DFT results

amorphous In-Ga oxide (In:Ga = 1:1), O atom (bonded to 3 Ga; 3.24 Å from the defect) at an O vacancy holding one H (charge -1; as H on metal; the missing O was bonded to 3 In and 1 Ga; nearest metals Ga at 1.7 Å, In at 1.8 Å, In at 2.5 Å, Ga at 3.6 Å and Ga at 3.7 Å) by LAK on r2SCAN geometries (remark: such values missed their lab check; a learned potential made the glass; metals trap two of the electrons, and in HSE06 such forms are almost never as stable as charge +1) => nuclear quadrupole coupling constant C_Q of ¹⁷O 4.70 MHz
gas-phase reaction LaCl3(NHMe2) → LaCl3 + HNMe2 by ωB97M(2)//PBE0-D3(BJ) (remark: not checked against measurements) => bond dissociation energy at 298 K (as an enthalpy) 139.6 kJ mol⁻¹